DD-PBE0 run on one excess H₂O, molecular or hydrolysed into two hydroxyls, in a-GaZnO (Ga:Zn = 5:1), Fermi energy at the CB minimum, versus gaseous H2O (remark: a learned potential made the glass; not checked against measurements, and a related check on crystals missed; without dispersion) finished: standard deviation over sites beside voids of the formation energy, charge 0, as two hydroxyls = 0.38 eV, σ(E_f) over sites next to voids, molecular form, q = 0 = 0.43 eV